[DFT-HSE06] Sr2Ca4TeSe2S3 [C2, monoclinic] (remark: doubtful: it includes the strain energy of another functional's geometry): mixing energy relative to Sr2Ca4TeSe5 and Sr2Ca4TeS5 in the C2 structure = 5.642 meV/atom